DFT results

r2SCAN+rVV10 predicts that AgCuIn2Se4 (space group I-42m) (remark: without LO-TO splitting) has a highest zone-center phonon frequency of 215 cm⁻¹.